A Si dangling bond (backed by three Si, a model of the Pb1 centre) with added S near the interface of Si(001)/SiO2 interface (0.7 Å from interface 2 on the Si side) was studied in TASK (remark: one site in one model; a lower structure may be missing; the passivant also bonds to other atoms; the same calculation in HSE06 missed its lab check), where its transition level above valence band of Si (0/-1) equals 0.34 eV.